orthorhombic ZrWCo (301) (space group Imma) by r2SCAN meta-GGA → work function 3.90 eV
orthorhombic Fe₂CoNi (110) (space group Pmmm) by r2SCAN meta-GGA → work function 4.78 eV